Tricarbonyl(trimethylenemethane)ruthenium adsorbed on a full inhibitor layer of ethanol (bound by EtOH + OH* → C2H5O* + H2O; 5.7 per nm²) on wurtzite CoO(0001) with 5.7 bridging OH per nm² (a model of cobalt's native oxide) (1.40 nm² cell) was studied in r2SCAN+rVV10, where its d<sub>min</sub>(C_molecule–H_inhibitor) equals 2.75 Å, its precursor Ru height above the top non-hydrogen atom of the undisturbed layer equals 3.0 Å and its total Bader charge of the adsorbed molecule equals -0.02 e. Within r2SCAN+rVV10, (1,3-cyclohexadiene)(p-cymene)ruthenium adsorbed on a full inhibitor layer of acetic acid (bound by AcOH → C2H3O2* + ½ H2; 5.6 per nm²) on bare TiN(100) (1.78 nm² cell) is found to have a d<sub>min</sub>(C_molecule–H_inhibitor) of 2.57 Å, a precursor Ru height above the top non-hydrogen atom of the undisturbed layer of 3.2 Å and a total Bader charge of the adsorbed molecule of 0.02 e. Within r2SCAN+rVV10, tetrakis(dimethylamido)hafnium adsorbed on a full inhibitor layer of (dimethylamino)trimethylsilane (bound by SiMe3(NMe2) → SiC5H14N* + ½ H2; 1.9 per nm²) on clean Ir(111) surface (1.59 nm² supercell) is found to have a d<sub>min</sub>(C_molecule–H_inhibitor) of 2.55 Å, a precursor Hf height above the top non-hydrogen atom of the undisturbed layer of 1.8 Å and a total Bader charge of the adsorbed molecule of 0.00 e.